Simulation summary

* trigonal In6N5P (P3m1): GFN1-xTB (tight binding) lowest zone-center optical phonon frequency (negative if imaginary) 27.43 1/cm
* rhombohedral potassium beryllium phosphide K4BeP2 (R-3m): PBEsol lowest zone-center optical phonon frequency (negative if imaginary) 54.79 1/cm
* tetragonal strontium titanium tin oxide Sr2TiSnO6 (I4/m): PBE lowest zone-center optical phonon frequency (negative if imaginary) -41.50 1/cm, ⟨ε_∞⟩ 5.000, long-wavelength index of refraction (isotropic average) 2.236, refractive index difference n_e − n_o 0.017
* rock-salt gallium mononitride (Fm-3m), (001) plane strained biaxially by -1.5%: PBE lowest zone-center optical phonon frequency (negative if imaginary) 74.93 1/cm
* zinc-blende CuCl (F-43m), +4.5% uniaxial strain along [110], other dimensions held: PBE lowest zone-center optical phonon frequency (negative if imaginary) 100.8 1/cm
* rhombohedral InGa4AsSb4 (R3m): PET-MAD-S 1.6 (machine-learned potential) lowest zone-center optical phonon frequency (negative if imaginary) 30.13 1/cm
* rhombohedral Ga2PSb (R3m), with the lattice vectors of In2PSb: PBE lowest zone-center optical phonon frequency (negative if imaginary) 63.30 1/cm
* MnP-type nickel monosilicide (Pnma), (001) plane strained biaxially by +1%: PET-OMat-S (machine-learned potential) lowest zone-center optical phonon frequency (negative if imaginary) 155.3 1/cm